DFT results

The neutral point defect v<sub>O</sub> (site 8 of 8) in Zn<sub>3</sub>Al<sub>2</sub>SnO<sub>8</sub> (No. 8) (28-atom host supercell, chemical potentials taken from the elemental phases) was studied in LDA (remark: doubtful: it includes the strain energy of another functional's geometry), where its defect formation enthalpy ΔH<sub>f</sub> equals 4.82 eV.
Within PBEsol, the neutral point defect v<sub>Cs</sub> in Cs<sub>2</sub>PtC<sub>2</sub> (No. 164) (30-atom host supercell, chemical potentials taken from the elemental phases) is found to have a defect formation enthalpy ΔH<sub>f</sub> of 1.79 eV.
The neutral point defect v<sub>Ru</sub> in LaRu<sub>2</sub>Si<sub>2</sub> (No. 139) (25-atom host supercell, chemical potentials taken from the elemental phases) was studied in rev-vdW-DF2 (remark: doubtful: it includes the strain energy of another functional's geometry), where its defect formation enthalpy ΔH<sub>f</sub> equals 2.31 eV.
A neutral Hg vacancy (site 2 of 3) in Cd3Hg3Se2Te4 (P3m1) (36-atom cell, from the pure elements) was studied in PBEsol (remark: doubtful: it includes the strain energy of another functional's geometry), where its defect formation enthalpy ΔH<sub>f</sub> equals 2.31 eV.